ZrGeO4 (Pmn2_1)
functional: WC
hole conductivity effective mass (directional harmonic mean): 1.784 m0

Ti2PbSrO6 (P4/mmm), +1% (001) biaxial strain
functional: r2SCAN+rVV10
strain energy E_s: 2.602 meV/atom
average of the two in-plane principal stresses (tension taken as positive): 3.720 GPa

MoCrN2 (P-3m1), (10-10) in-plane biaxial strain of -3%, no out-of-plane cell relaxation
functional: PBE
remark: doubtful
average nearest-neighbor distance: 2.027 angstrom
minimum distance from N to its nearest neighbors: 1.995 angstrom
first-shell N bond distance (max.): 2.131 angstrom

Cu6CTe (P-6m2)
functional: PBE
N(E) within ~0.2 eV of E_F: 0.192 states/eV per atom

Ni3PtFe4 (I4/mmm), same cell size and shape as Fe4CoNi3
functional: PW91
calculated band gap: 0.0 eV

InCa2Sb (Amm2)
functional: LDA
v_t (polycrystal): 2.284 km/s
θ_D^el: 248.7 K

Ga3PAs2 (I-4m2)
functional: PBE
density: 4.748 g/cc
average nearest-neighbor distance: 2.443 angstrom
lattice parameter a: 4.009 angstrom
lattice constant c: 16.97 angstrom
average Ga-site bond length (4 nearest neighbors): 2.454 angstrom

AlGaInN3 (P3m1), under uniaxial strain of +1.2% in the [0001] direction
functional: PBEsol
strain averaged over the two transverse directions: -0.284 %

GeHf3C3Sn (R3m)
functional: TPSS
remark: doubtful: it includes the strain energy of another functional's geometry
E_form: 0.0 eV per atom

WNb2Cr3N6 (Cmmm)
functional: PBEsol
N(E) within ~0.4 eV of E_F: 0.519 states/eV per atom
spin polarization near the Fermi level: 4.24 %
largest single-site spin moment (m_max): 2.132 μB

ZrNbBa2O6 (P4/mmm)
functional: PBE
N(E) within ~0.2 eV of E_F: 0.236 states/eV per atom

ScGa3O6 (R3)
functional: PBEsol
conduction-band effective mass: 0.30 m0